Computed values

- K4LiFe3Cl14 in C2/m: r2SCAN+U+rVV10 maximum magnetic moment on an individual atom 4.01 Bohr magnetons, J_s 0.00 T, magnetic energy difference ΔE = E_other − E_FM (lowest-energy other order) -74 meV per magnetic atom
- SnOS in I4/m: r2SCAN+rVV10 E_f -1.2 eV atom⁻¹
- Sr9LaNi5O20 in I4: r2SCAN+U modulus of rigidity (G) 69 GPa, tensile modulus 173 GPa
- YbSiBr6 in P-1: r2SCAN+rVV10 (remark: the magnetic order is undecided) magnetic moment per atom 0.1 μB per atom
- Hf2TaC2N(01-14) surface in P-3m1: r²SCAN surface energy per unit area 1.8 J/m^2
- NiPdCl4 in P2/m: r2SCAN+U maximum magnetic moment on an individual atom 1.68 Bohr magnetons, J_s 0.00 T, magnetic energy difference ΔE = E_other − E_FM (lowest-energy other order) -2 meV per magnetic atom
- Ga2WN4 in Cc: r²SCAN atomic volume 14 A^3/atom
- Ni2PdSnO5 in C2/c: r2SCAN+U+rVV10 density 7.20 g/cc, decomposition energy ΔE_d (compound minus competing phases) 97 meV atom⁻¹, electronic density of states at the Fermi level N(E_F) 0.18 per eV per atom
- CaCuZnMnSe4 in P4/nmm: r²SCAN (remark: the magnetic order is undecided) maximum magnetic moment on an individual atom 4.15 Bohr magnetons, J_s 0.27 T, abs((N_↑ − N_↓)/(N_↑ + N_↓)) at E_F 66 %, magnetic energy difference ΔE = E_other − E_FM (lowest-energy other order) 0.0 meV per magnetic atom
- Y4InN5 in R-3m: r²SCAN density 6.31 g/cc, decomposition energy ΔE_d (compound minus competing phases) 33 meV atom⁻¹, cohesive energy 5.84 eV atom⁻¹
- Mn2FeAl8 in Cmcm, double counting: fixed, bands: r2scan, kelvin: 600: r2SCAN+DMFT at 600 K with a fixed double counting magnetic-ion share of the DMFT DOS at the gap edge where that share is smaller (0 if gapless or if a wide band sets the gap) 0.00 %
- Ni3ZrO5 in P-1: r2SCAN+U maximum magnetic moment on an individual atom 1.68 Bohr magnetons, J_s 0.00 T, magnetic energy difference ΔE = E_other − E_FM (lowest-energy other order) -97 meV per magnetic atom